When BaIrAs (P-6m2) is calculated with DFT-r2SCAN, the formation energy is -0.8 eV/atom.

We ran a learned potential, quasi-harmonic to first order, on a structure that the potential relaxed and DFT didn't on NaSc4P4 (P4/nmm) and found that its thermal expansion along c at 300 K by a learned potential is 16.6 10⁻⁶/K.

We ran r²SCAN+rVV10 on LuTeI (P3m1) and found that its formation energy is -1.5 eV/atom.

We ran r²SCAN+rVV10, for the best-conducting or the mean polarisation on SrPt2Si2 (P4/nmm) (remark: above a zero of ε1 at 2.71 eV that is too damped to count) and found that its energy of the lowest plasmon for the best-conducting or the mean polarisation is 16.73 eV.

When K2NiH5 (P4/mmm) is calculated with r²SCAN+rVV10, the highest plasma frequency is 4.70 eV and the ratio of the highest to the middle plasma frequency is 6.0.

We ran DFT-r2SCAN on CuTh2N3 (Immm) and found that its volume is 17 Å³/atom.

We ran DFT-r2SCAN on Cs2PaTaO6 (Fm-3m) and found that its net magnetic moment is 0.0 μB/atom.

We ran DFT-r2SCAN on LiCuHfSe2S (Cmcm) and found that its density is 6.14 g/cm³, its energy above competing phases is 48 meV/atom and its cohesive energy is 4.52 eV/atom.

As measured, Na2TeO3 (P21/c) has a formation enthalpy of -1003 kJ/mol. We ran r²SCAN+rVV10 on Na2TeO3 (P2_1/c) and found that its formation energy is -1.7 eV/atom.

When Na32PdO15 (Im-3m) (gap: G0W0) is calculated with the Bethe-Salpeter equation (on r²SCAN's bands), the binding energy of the lowest singlet exciton by the Bethe-Salpeter equation is 0.890 eV, the total oscillator strength of the first bright exciton is 1.06 per nm³, the best-polarised oscillator strength of the first bright exciton is 1.1 per nm³ and the height of the lowest singlet exciton above the lowest triplet is 660.1 meV.

When BeCo2O4 (Fd-3m) is calculated with r²SCAN+U, the net magnetic moment is 0.0 μB/atom.

When ordered Hf0.5Ti0.5Cl2 (Cm) is calculated with r²SCAN+D4, the volume is 20 Å³/atom.

We ran DFT-HSE06 on BN9 (R3) and found that its theoretical least direct gap is 5.13 eV.

When Ta5O11 (P-4m2) is calculated with r²SCAN+rVV10, the formation energy is -2.9 eV/atom.

We ran r²SCAN+rVV10 on K2Li2Th3P4 (P3m1) and found that its theoretical band gap is 0.0 eV.

When Ra3Au2 (P4/mbm) is calculated with isotropic Eliashberg theory in r²SCAN, the superconducting temperature by isotropic Eliashberg theory in r2SCAN is 0.0 K.